First-principles data

Pt₂VS₂Se₄ [P3m1, No. 156], spins ferromagnetic | DFT-LDA | theoretical band-gap energy: 0.00 eV
Fe3Pt2Ni [P3m1] | OFR2 | N(E) within ~0.2 eV of EF: 0.972 states/eV per atom | spin polarization around the Fermi energy: -63.03 % | maximum local spin moment: 2.950 μ_B
SnAg₂MgSe₄ [I4̄2m, No. 121], -0.75% biaxial strain in the (110) plane | hybrid DFT (HSE06) | out-of-plane strain normal to (110): 0.715 %
SnPd2Te3Se3 [P3m1] | r2SCAN-L | N(E) within ~0.2 eV of EF: 0.488 states/eV per atom
C5H5FIN [P21/m], at 4.5 GPa | HSE06+D3 | lattice constant a: 6.499 angstrom | unit-cell parameter b: 5.602 angstrom | lattice parameter c: 7.794 angstrom | ρ: 2.681 g/cc | mean nearest-neighbour (NN) spacing: 1.204 angstrom | shortest C–X distance (X in the first shell): 1.075 angstrom
Co₄Pd₄Si₃Ge [I4mm, No. 107], on the lattice of Pd4Pt4Si3Ge | HISS | net magnetic moment μ: 0.46 μ_B/atom
Magnéli phase V₈O₁₅, +0.75% uniaxial strain along [010] | DFT (PBEsol) (remark: doubtful: the smearing may have much effect on the result) | net magnetic moment μ: 0.43 μ_B/atom
Al₂GaSb₃ [P3m1, No. 156], P3m1 order with 17% unlike pairs | PET-OMat-S (machine-learned potential) | formation enthalpy: -0.14 eV per atom